Simulation summary

[PBEsol] CaSrK5P3 in I-4m2 (remark: doubtful: the cell and its end members may not have kept one structure): E_mix (ref. K5Ca2P3 and K5Sr2P3, both I4/mmm) = 5.380 meV per atom